DFT results

CHCCHCHC adsorbate on (021)-oriented C49 TiSi2 terminated by its Si plane (lattice constants a < c < b)
functional: rev-vdW-DF2
adsorbate net charge from Bader charge analysis: -3.35 e
work-function difference between the surface with and without the adsorbate, one adsorbate per 1.36 nm²: -0.35 eV
ω_max of the adsorbate (harmonic): 3059 cm⁻¹

HBr adsorbed on a free monolayer of MoS2, coverage 0.72 per nm², intact
functional: r2SCAN+rVV10
Q_Bader(adsorbate), net: -0.02 e
adsorbate-induced shift of the vacuum level: 0.22 eV

Mo((CH3)3CN)2(CH3NCH2)(N(CH3)2) adsorbed on Si-terminated hexagonal MoSi2(10-11)
functional: rev-vdW-DF2
adsorbate net charge from Bader charge analysis: -1.85 e
work-function difference between the surface with and without the adsorbate, one adsorbate per 1.78 nm²: -1.42 eV
ω_max of the adsorbate (harmonic): 3089 cm⁻¹

SbH3 adsorbed on silanol-terminated α-cristobalite SiO2(101), 4.9 single (non-geminal) silanols per nm², molecular adsorbate, areal density 0.61 nm⁻²
functional: r2SCAN+rVV10
Q_Bader(adsorbate), net: 0.02 e
adsorbate-induced shift of the vacuum level: 0.08 eV

SiI3 surface species on a Mo3Si(110) slab with silicon termination
functional: rev-vdW-DF2
adsorbate net charge from Bader charge analysis: -0.35 e
work-function difference between the surface with and without the adsorbate, one adsorbate per 1.35 nm²: 0.13 eV
ω_max of the adsorbate (harmonic): 366 cm⁻¹

cyclo-C(CF3)CHC(CF3)OSiO adsorbed on Ir(211)
functional: rev-vdW-DF2
adsorbate net charge from Bader charge analysis: 0.38 e
work-function difference between the surface with and without the adsorbate, one adsorbate per 1.82 nm²: 0.15 eV
ω_max of the adsorbate (harmonic): 3093 cm⁻¹

HfCl4 on the bare gold (111) surface, molecular adsorbate, areal density 0.86 nm⁻²
functional: r2SCAN+rVV10
remark: the real surface's reconstruction is left out
Q_Bader(adsorbate), net: 0.03 e
Δφ upon adsorption: 0.57 eV

SiF2CH3 surface species on a CoSi2(111) slab with silicon termination
functional: rev-vdW-DF2
adsorbate net charge from Bader charge analysis: -0.04 e
work-function difference between the surface with and without the adsorbate, one adsorbate per 1.12 nm²: 0.19 eV
ω_max of the adsorbate (harmonic): 3028 cm⁻¹

CH3C(CH2)N adsorbed on the Co (0001) facet
functional: rev-vdW-DF2
adsorbate net charge from Bader charge analysis: -0.84 e
work-function difference between the surface with and without the adsorbate, one adsorbate per 0.85 nm²: -0.84 eV
ω_max of the adsorbate (harmonic): 3023 cm⁻¹

GeCl4 adsorbed on Si0.5Ge0.5(100)-(2×1), with one H on each dimer atom, coverage 0.82 per nm², intact
functional: r2SCAN+rVV10
remark: one random arrangement of the alloy; at best metastable, as a reacted form is lower in r2SCAN+rVV10
Q_Bader(adsorbate), net: -0.03 e
adsorbate-induced shift of the vacuum level: -0.01 eV

AlH(dmap) adsorbed on Cu(111), dmap: 1-dimethylamino-2-propoxide
functional: rev-vdW-DF2
adsorbate net charge from Bader charge analysis: 0.63 e
work-function difference between the surface with and without the adsorbate, one adsorbate per 0.9 nm²: -1.64 eV
ω_max of the adsorbate (harmonic): 3033 cm⁻¹

adsorbed PCl3 on a bare monoclinic ZrO2 (-111) surface, molecular adsorbate, areal density 0.75 nm⁻²
functional: r2SCAN+rVV10
remark: at best metastable, as a reacted form is lower in r2SCAN+rVV10
Q_Bader(adsorbate), net: 0.01 e
adsorbate-induced shift of the vacuum level: 1.37 eV